a single O adatom on Rh(111) by DFT-PBEsol => minimum adatom–Rh distance in the ground-state adsorption geometry 1.98 Å, height above the topmost atom of the clean surface at the most stable adsorption site 1.30 Å, Bader charge at the lowest-energy site -0.73 e, absolute value of the Hirshfeld-projected spin moment on the adatom, most stable site 0.00 Bohr magnetons, energy in the hcp hollow less that in the fcc hollow 0.096 eV